Q: What does rev-vdW-DF2 give for interstitial P in the subsurface of Si-terminated CoSi2(111) (energetically most favourable site 2.58–5.16 Å into the slab, at 2.0 P atoms per square nanometre) (remark: metastable, as a structure with a displaced host atom lies over 1 eV lower)?
A: The lowest of three vibrational eigenfrequencies with only the P atom free to move is 305 1/cm, the middle of the three vibrational frequencies of P (host atoms fixed) is 318 1/cm and the largest of the three phosphorus vibration frequencies in the rigid-lattice approximation is 345 1/cm.